Within r2SCAN+rVV10, the polar o-phase of HfO₂ (Pca2₁) (epitaxial constraint: polar phase (001), biaxial strain +3%, orientation chosen by lowest energy for this phase) is found to have an effective coordination number of hafnium of 6.5, an average length of bonds to Hf of 2.141 angstrom, an effective coordination number of oxygen of 3.3 and an average length of bonds to O of 2.142 angstrom.